DFT results

Within PET-MAD-S 1.6 (machine-learned potential), rhombohedral InSeY₂ (R3̄m) is found to have a B0 of 64 GPa.

chalcopyrite As₂MgSn was studied in DFT (PBEsol), where its B0 equals 51 GPa.

tetragonal Pt₂YZn (P4/mmm) was studied in hybrid DFT (HSE06), where its B0 equals 136 GPa.

orthorhombic C₂N₂NbV₃ (Pmm2) was studied in DFT (PBEsol), where its B0 equals 317 GPa.

Within DFT (PBEsol), tetragonal Na₂O₂Zn (I4/mmm) is found to have a B0 of 49 GPa.

hexagonal Al₃Ir₂NiTi₃ (P6̄2m) was studied in DFT (PBEsol), where its B0 equals 183 GPa.

Within PET-OMAD-S (machine-learned potential), tetragonal MoTa₄W₅ (P4/mmm) is found to have a B0 of 242 GPa.

tetragonal Al₄As₃GaP₂ (I4̄m2) was studied in DFT (LDA), where its B0 equals 80 GPa.

tetragonal AuNb₂Pt (P4/mmm) was studied in DFT (PBEsol), where its B0 equals 228 GPa.

monoclinic CrCu₂InO₄ (C2/m) was studied in DFT (PBEsol) (remark: not the ground state), where its B0 equals 152 GPa.

Within MACE-MPA-0 (machine-learned potential), orthorhombic CrPd₂Pt₈W (Fmmm) is found to have a B0 of 239 GPa.

Within hybrid DFT (HSE06), orthorhombic NScZr₂ (Cmmm) is found to have a B0 of 114 GPa.